First-principles data

Crystal; Space group; Case; Functional; Mean voltage with Al down to 0.05 V [V]; Capacity for Al down to 0.05 V [mAh/g]; Change of volume with Al down to 0.05 V [%]
BaTi5O11; P21/c; metal: Al, role: anode; HSE06; 0.20; 3152; 153